DFT results

CaMg3La2Pt4 in C222 by revTPSS (remark: doubtful: it includes the strain energy of another functional's geometry) → E_mix (ref. Mg2LaPt2 and Ca2LaPt2, both I4/mmm) 9.443 meV atom⁻¹